At the ωB97M-V//ωB97X-D3(BJ) level, Cl⁻ production by DEA to gas-phase BClBr with BBr as the neutral fragment (remark: not checked against measurements) shows a thermodynamic threshold energy at 0 K of -0.10 eV.

According to B2GP-PLYP-D3(BJ)//ωB97X-D3(BJ), the gas-phase dissociative ionization e⁻ + VCl3I → VCl3 + I⁺ + 2 e⁻ (remark: not checked against measurements; includes a large, rough spin-orbit shift) has a thermodynamic threshold energy at 0 K of 12.44 eV.

At the r2SCAN-D4//ωB97X-D3(BJ) level, the gas-phase dissociative ionization e⁻ + Ta(NtBu)(NH2)3 → Ta(NH2)3 + NtBu⁺ (rearranged) + 2 e⁻ (remark: not checked against measurements) shows a thermodynamic threshold energy at 0 K of 12.04 eV.

At the B2GP-PLYP-D3(BJ)//ωB97X-D3(BJ) level, the gas-phase dissociative ionization e⁻ + Zn(OH)(hfac) → Zn(OH)⁺ + hfac + 2 e⁻ (hfac: hexafluoroacetylacetonato) (remark: not checked against measurements) shows a thermodynamic threshold energy at 0 K of 13.10 eV.

At the ωB97M-V//ωB97X-D3(BJ) level, the gas-phase dissociative ionization e⁻ + TeHBr → TeH⁺ + Br + 2 e⁻ (remark: not checked against measurements) shows a thermodynamic threshold energy at 0 K of 11.00 eV.

At the r2SCAN-D4//ωB97X-D3(BJ) level, the gas-phase dissociative electron attachment e⁻ + n-C3F7OCH3 → CH3OCFCF2CF3 + F⁻ (parent molecule: heptafluoropropyl methyl ether) (remark: not checked against measurements) shows a thermodynamic threshold energy at 0 K of 1.72 eV.

According to ωB97M-V//ωB97X-D3(BJ), the gas-phase dissociative ionization e⁻ + ZnMe(NEtMe) → Zn(NEtMe)⁺ + CH3 + 2 e⁻ (remark: not checked against measurements) has a thermodynamic threshold energy at 0 K of 10.48 eV.

At the B2GP-PLYP-D3(BJ)//ωB97X-D3(BJ) level, the reaction Pt(CO)₂(OH₂)(g) + e⁻ → Pt(CO)(OH₂)⁻(g) + CO(g) (remark: not checked against measurements) shows a thermodynamic threshold energy at 0 K of 0.44 eV.